DFT results

Formula & Space group & System & Theory & Remark & Result \\
\hline
non-crystalline InGaZnO$_4$ & - & O atom (bonded to 2 In and 1 Ga; 3.45 Å from the defect) at an O vacancy holding two H (charge 0; as two H on metals; the missing O was bonded to 2 In and 1 Zn; nearest metals In at 2.0 Å, In at 2.4 Å, Zn at 3.2 Å, Ga at 3.3 Å and Ga at 3.6 Å) & LAK on r²SCAN geometries & such values missed their lab check; a learned potential made the glass & electric quadrupole coupling constant C_Q of the O-17 nucleus 6.00 MHz \\
hydroxylated alpha-phase Al$_2$O$_3$ (0001) with 15.3 × 10¹⁴ bridging OH groups per cm² & - & F atom (in C5HF6O2, which has no bond to the surface; bonded to C; one of 6 alike) of reacted hexafluoroacetylacetone (enol) (split into C5HF6O2 (with no bond to the surface) and H (on O)), surface coverage 0.73 nm⁻² & HSE06 ΔSCF on r²SCAN+rVV10 geometries & not checked against measurements; other products may be lower & core-level shift (CLS) of F 1s with respect to F bound to C and 1.35 Å from its heavy neighbour in the free hexafluoroacetylacetone molecule -1.93 eV \\
bare Ru(0001) slab & - & reaction acetone → C3H5O* + H* (by C-H scission), slab cell with a surface area of 1.01 nm² & r²SCAN+rVV10 & - & d$_{TS}$(C–H) of the bond cleaved in the reaction 1.39 Å; minimum possible magnitude of the transition state's imaginary frequency 645 cm^-1; ZPE correction to the transition-state energy, relative to the separated reactants -0.14 eV \\
antiferrodistortive strontium titanate & - & Cu at the Ti position (CuTi), charge -1, spin 1, about C1 symmetry, nucleus: Cu with 6 O at 1.97 to 2.00 Å, part of the defect and with the most spin & r²SCAN on HSE06 geometries & not checked against measurements; some of the distortion may be the host's own & copper-63 quadrupolar coupling constant 1.42 MHz \\
gaseous CH3C(CH2)CH3 & - & N$_2$ bath gas at 100 Pa, reactant at 10 Pa & unimolecular rate theory on ωB97M(2)//PBE0-D3(BJ) & the same calculation in ωB97M-V missed its lab check on main-group rates; faster routes may be missing & log10 of the upper limit to the total single-step unimolecular decomposition rate in s⁻¹ at 100 °C -34.7; log10 of the upper limit to the total single-step unimolecular decomposition rate in s⁻¹ at 200 °C -23.7; log10 of the upper limit to the total single-step unimolecular decomposition rate in s⁻¹ at 300 °C -16.4; log10 of the upper limit to the total single-step unimolecular decomposition rate in s⁻¹ at 400 °C -11.3; temperature where the upper bound to the summed rate of one-step unimolecular decomposition pathways equals 0.01 s⁻¹ 715 °C \\
bare W(110) & - & Mo(C6H6)2 adsorbed on a full inhibitor layer of (dimethylamino)trimethylsilane (bound by SiMe3(NMe2) → SiC5H14N* + ½ H2; 2.0 per nm²), less one molecule per cell,, 1.48 nm² cell & r²SCAN+rVV10 & - & closest Mo···W contact, Mo of the molecule to W of the surface 2.82 Å; closest C···W contact, C of the molecule to W of the surface 2.13 Å; Δz of the precursor's Mo from the undisturbed layer's top heavy atom, positive above it -2.4 Å; net QTAIM (Bader) charge of the adsorbed species -1.84 e \\
Hf$_{0.5}$Zr$_{0.5}$O$_2$ (polar orthorhombic Pca2₁) doped with Er on 6.25% of the cation sublattice and charge-balanced by vacancies on 1.56% of O sites & - & film orientation (111), biaxial strain +2%, alloy model: one Hf$_{15}$Zr$_{15}$Er$_2$O$_{63}$ SQS, domain state: single, tensor axes: 1 = long axis, 3 = P direction from the fluorite reference & DFT-r2SCAN & not checked against measurements & stiffness tensor element c$_{11}$ 270 GPa; stiffness tensor element c$_{22}$ 364 GPa; stiffness tensor element c$_{33}$ 367 GPa; stiffness tensor element c$_{23}$ 110 GPa; stiffness tensor element c$_{13}$ 71 GPa; stiffness tensor element c$_{12}$ 95 GPa \\
Si-Ge bond oxidation in SiGe (modeled as a Si(OH)$_3$-GeH$_3$ cluster) by peracetic acid (PAA) in aqueous solution & - & multistep oxidation in 1 M etchant with 3 extra explicit solvent waters & ωB97M-V/C-PCM//B3LYP-D4 & this method missed its lab check & Gibbs free energy of the reactant complex relative to the separated reactants at 25 °C 18.3 kJ/mol; ΔG at 25 °C from the separated reactants to the first transition state (Si–O bond formation with hydrogen transfer) 102.0 kJ/mol; ΔG of the first intermediate (adduct) vs. separated reactants at 25 °C 72.9 kJ/mol; ΔG of the second intermediate vs. separated reactants (adduct, 25 °C) 47.2 kJ/mol; Gibbs energy of the third transition state relative to the separated reactants (Ge-O forms, Si-Ge breaks, O-O breaks and H transfer, 25 °C) 79.4 kJ/mol; free energy of the product complex with respect to the isolated reactants at 25 °C -455.7 kJ/mol \\
an O vacancy in a stack of orthorhombic Hf0.5Zr0.5O2 between TiN(111) electrodes with 5.6 more O per nm² & - & 8.9 Å from the electrode's outer plane at interface 1, in the orthorhombic Hf0.5Zr0.5O2, at a site bonded to 2 Hf + 2 Zr, 6.3×10¹³ per cm² & DFT-HSE06 & one site in one model; includes a false magnetism of the electrode; not checked against measurements & formation energy with the electron reservoir at the electrode Fermi level and O$_2$ molecules as the atomic reservoir 6.13 eV; energy to transfer this site's O into an inner interstitial site of the electrode (negative if energetically favourable) 7.21 eV; energy to transfer this site's O onto an already vacant N site of the electrode (negative if energetically favourable) 1.68 eV; E(O moved to nearer interface) − E(O at this site) 1.74 eV \\
bond scission of adsorbed CCHCHCHCHC that gives CCHCHCCHC* and H* on rhodium (111) & - & - & harmonic transition-state theory on r²SCAN+rVV10//rev-vdW-DF2 & the same calculation in rev-vdW-DF2 missed its lab check on barriers; the slab's lower magnetic state isn't used & log10 of the forward rate constant in s⁻¹ at 200 °C 5.3; log10 of the forward rate constant in s⁻¹ at 300 °C 6.8; log10 of the forward rate constant in s⁻¹ at 400 °C 7.9; lg(k$_{rev}$/s⁻¹) at 300 °C, site-normalised, unit coverages 6.0 \\
orthorhombic YPd$_2$Ge & #62 & r2SCAN-relaxed structure, c < b < a & LAK & - & ballistic conductance per unit area across the (111) plane 0.221 ×10¹⁵ S/m² \\
reaction InH$_2$Cl(g) → InHCl(g) + H(g) & - & - & r²SCAN-D4//ωB97X-D3(BJ) & not checked against measurements & BDE(0 K) 2.79 eV \\
2,2,6,6-tetramethyl-3,5-heptanedione (enol) adsorbed on bare Co(0001) & - & intact molecule, surface coverage 0.68 nm^-2 & r²SCAN+rVV10 & this method missed its lab check & adsorption energy, defined as E(adsorbate/surface) − E(surface) − E(free adsorbate) -1.60 eV \\
silanol-terminated SiO$_2$(101) in the α-cristobalite structure, α$_{OH}$ = 4.9 OH/nm² (single silanols only) & - & reaction O-SiMe3* + Al2Me6 → O-Al2Me5* + SiMe4 (inhibitor's displacement; following O-H* + SiMe3(NMe2) → O-SiMe3* + HNMe2; the grafted Si is bonded to one O of the surface), lateral cell area of 1.63 nm² & rev-vdW-DF2//r²SCAN+rVV10 & not checked against measurements; a higher saddle may lie on the way & E$_a$ (relative to the adsorbed state) 2.13 eV; transition state energy with respect to the isolated reactants 1.43 eV; barrier for the back reaction of the adsorbed products 2.28 eV; ΔE‡_overall, largest rise from any state to a subsequent one, desorption step included 2.13 eV \\
gas-phase dissociative ionization e⁻ + MoCl3(OMe) → MoCl2(OMe)⁺ + Cl + 2 e⁻ & - & - & ωB97M-V//ωB97X-D3(BJ) & not checked against measurements & thermodynamic threshold (T = 0 K) 11.39 eV \\
anatase-type TiO$_2$ with Ti-site co-doping by 2 La and 1 W per 8 formula units & - & most stable configuration found, fully relaxed cell, P1 symmetry & DFT-PBEsol & not checked against measurements; the anatase cell is probably only metastable; the anatase cell is partly reconstructed & lowest zone-centre optical mode frequency (24-atom cell, LO–TO splitting neglected) 46 cm^-1; ω$_{max}$(Γ) (optical modes, 24-atom cell, no LO-TO splitting) 889 cm^-1 \\
Si(100)-(2×1), with one NH2 and one H on each dimer, and every NH2 on the same side of the row & - & reaction N-H* + GaMe3 → N-GaMe2* + CH4 (first ligand exchange), 1.18 nm² cell & HSE06-D3(BJ)//r²SCAN+rVV10 & its k-points omit Γ, so the gap may be too wide & energy of the slab's lowest unoccupied state relative to the vacuum level after reaction and removal of any gas-phase product -3.16 eV \\
tetragonal BaTiO3 & P4mm & Rh on Ti's site & DFT-r2SCAN & the perfect host is probably unstable at 0 K; the spin is unsure & local magnetic moment on the Rh atom in charge state +1, within its PAW sphere 1.06 Bohr magnetons; local magnetic moment on the Rh atom in charge state 0, within its PAW sphere 0.60 Bohr magnetons; local magnetic moment on the Rh atom in charge state -2, within its PAW sphere 0.81 Bohr magnetons \\
O vacancy close to the Si(001)/HfO$_2$ interface & - & 0.3 Å into the amorphous HfO2 from interface 1, the upper (001) face of Si against HfO2, total charge 0, reaction: among the atoms of the O vacancy + H2, a step that breaks Si-H, Si-H and O-Hf and forms Si-H and Si-H & r²SCAN + harmonic transition-state theory & one path at one site in one model; a more direct path may be much lower; only H's modes are counted, with one too many at the saddle; no tunnelling; not checked against measurements & factor by which the forward reaction is faster with hydrogen than with deuterium at 125 °C 1.7; factor by which the forward reaction is faster with hydrogen than with deuterium at 400 °C 1.3; reverse H/D kinetic isotope effect at 125 °C 1.6; reverse H/D kinetic isotope effect at 400 °C 1.3 \\
the gas-phase dissociation SiOF⁻ → SiF + O⁻ & - & - & ωB97M-V//ωB97X-D3(BJ) & not checked against measurements & D(0 K) 7.12 eV \\
clean TiN (100) facet & - & reaction Ru(EtCp)2 → C14H17Ru* + H* (by C-H scission, on the surface's metal atoms; Ru(EtCp)2 = bis(ethylcyclopentadienyl)ruthenium) at a full inhibitor layer of 3-hexyne (bound by hexyne → C6H9* + ½ H2; 2.8 per nm²), less one molecule per cell,, cell footprint 1.78 nm², gas pressure set to 10 Pa & transition-state theory on r²SCAN+rVV10 & not checked against measurements; its electronic state is in doubt; with estimated vibrations & Arrhenius activation energy of the reaction from the adsorbed state at 250 °C 1.66 eV; base-10 logarithm of the Arrhenius A factor for reaction from the adsorbed precursor state in s⁻¹ at 250 °C 13.5; common logarithm of the forward reaction rate coefficient (per second, from the adsorbed state) at 250 °C -2.5; decadic logarithm of the reverse reaction rate constant, k in s⁻¹, at 250 °C 5.8; log10 of the reaction probability at 250 °C -11.7 \\
AlH(CH$_3$)$_2$Cl adsorbate on the Al/Co-terminated CoAl(110) facet & - & - & rev-vdW-DF2 & some starts fell apart, so it may be short-lived & q$_{Bader}$(ads) -0.49 e; work-function difference between the surface with and without the adsorbate, one adsorbate per 0.91 nm² 0.12 eV; ω$_{max}$ of the adsorbate (harmonic) 2991 cm^-1 \\
thermal ALD of WSi$_2$ on Si-terminated tetragonal WSi$_2$(112) using WF$_6$ and then SiH$_3$Cl & - & doses: 10 Pa for 2 s then 100 Pa for 10 s, with 5 s purges & a mean-field microkinetic model on r²SCAN+rVV10//rev-vdW-DF2 (worse than guessing on published processes) & this model missed its lab check; some by-products' volatility is assumed; saturation is unsure, as dense layers rebuild the surface; no growth of WSi2; that may be false, as this functional puts deposition too far uphill; not yet steady & net Si gain per ALD cycle at a substrate temperature of 200 °C -0.011 atoms/nm²; net W gain per ALD cycle at a substrate temperature of 200 °C 0.021 atoms/nm²; net Si gain per ALD cycle at a substrate temperature of 300 °C 0.00 atoms/nm²; net W gain per ALD cycle at a substrate temperature of 300 °C 0.10 atoms/nm² \\
polar Pca2₁ phase of Hf$_{0.5}$Zr$_{0.5}$O$_2$ with 3.12 cat.% Gd and F on 1.56% of anion sites & - & unstressed, disorder represented by a single Zr$_{16}$Hf$_{15}$GdO$_{63}$F quasirandom cell & DFT-r2SCAN & not checked against measurements & ⟨ε$_∞$⟩ 4.83 \\
substitutional nitrogen impurity (N_O) in an amorphous oxide of Ga and Zn in the atomic ratio 1:1 & - & O site with Ga–O = 1.79 Å and Zn–O = 1.90, 1.95 Å before defect formation, E$_F$ = E$_{CBM}$, chemical potentials from ½N$_2$ and ½O$_2$ & HSE06 (relaxed in HSE06) & a learned potential made the glass; not checked against measurements, and a related check on crystals missed; one site in one model & formation energy in charge state 0 4.56 eV; formation energy in charge state -1 3.56 eV \\
cubic zirconium monophosphide (ZrP) & #225 & (111)-oriented single crystal, current direction [10$\bar{1}$], completely diffuse boundary scattering at the surfaces & r²SCAN + a Boltzmann size-effect model & not checked against measurements; its bulk resistivity comes from a calculation that missed its lab check & film resistivity ρ at t = 5 nm, T = 295 K 39.2 μΩ·cm; film resistivity ρ at t = 10 nm, T = 295 K 33.0 μΩ·cm; film resistivity ρ at t = 20 nm, T = 295 K 30.2 μΩ·cm \\
hydroxylated ($\bar{1}$11) surface of monoclinic HfO$_2$ with 2.3 terminal and 2.3 bridging OH groups per nm² & - & F atom (bonded to C; F-C 1.31 Å) of intact adsorbed hexafluorobutadiene, surface coverage 0.76 nm⁻² & PBEsol ΔSCF on r²SCAN+rVV10 geometries & not checked against measurements; a bond of the surface opens & F 1s binding energy shift vs. C-bonded F in gaseous C$_4$F$_6$ (F–C bond length 1.31 Å) -1.49 eV \\
ZnH + Br⁺ + 2e⁻ channel in the electron ionization of gas-phase ZnHBr & - & - & PBE0-D3(BJ)//ωB97X-D3(BJ) & not checked against measurements & thermodynamic threshold (T = 0 K) 15.77 eV \\
unmodified molybdenum (110) & - & ordered monolayer of the thiol C6H6S (R-SH → RS* + ½ H2, R = phenyl), surface density 4.09 molecules per nm², 2 in each cell & rev-vdW-DF2 & this kind of calculation missed its lab check & monolayer thickness d between the uppermost atoms of the uncoated substrate and of the molecules, neglecting H 6.3 Å \\
gaseous OsCp2 & - & - & PBE0-D3(BJ) & - & μ 0.00 D; orbital energy of the HOMO -5.81 eV; calculated energy difference between the LUMO and the HOMO 5.66 eV; zero-point energy (ZPE) 445.9 kJ/mol; standard-state entropy at 298 K 366 J/(mol K); harmonic frequency of the strongest IR band 845 cm^-1 \\
bond scission of adsorbed CHCHCHCCHCHO that gives CHCHCHCCHCO* and H* on iridium (111) & - & - & harmonic transition-state theory on optB88-vdW//rev-vdW-DF2 & the same calculation in rev-vdW-DF2 missed its lab check on barriers & log10 of the forward rate constant in s⁻¹ at 200 °C 10.9; log10 of the forward rate constant in s⁻¹ at 300 °C 11.2; log10 of the forward rate constant in s⁻¹ at 400 °C 11.5; lg(k$_{rev}$/s⁻¹) at 300 °C, site-normalised, unit coverages 6.9 \\
gas-phase dissociation AlCl2(OiPr) → AlCl2 + OiPr & - & - & ωB97M-V//ωB97X-D3(BJ) & not checked against measurements & BDE(0 K) 4.94 eV \\